First-principles data

Q: What does TASK give for interstitial H near the interface of Si3N4 on the polar faces of GaN (5.0 Å into the amorphous Si3N4 from interface 1, the Ga face, (0001), of GaN against Si3N4, bonded to 1 N at charge +1, bonded to 1 Si at charge -1) (remark: one site in one model; shallow levels aren't counted; its depth differs with its charge)?
A: The equilibrium trap charge state with the Fermi level at E_v of GaN is 1 e and the most stable defect charge when the Fermi energy is at the bottom of the GaN conduction band is -1 e.

Task: estimate the r2SCAN result for a V_O–2H complex near the Al2O3/GaN(0001) interface (4.8 Å into the amorphous Al2O3 from interface 1, the Ga face, (0001), of GaN against Al2O3) (remark: one site in one model; shallow levels aren't counted; the passivant doesn't stay bonded at the defect; a nearby site is lower; a lower state of another sort isn't counted).
Answer: equilibrium trap charge state with the Fermi level at E_v of GaN 4 e and most stable defect charge when the Fermi energy is at the bottom of the GaN conduction band 0.00 e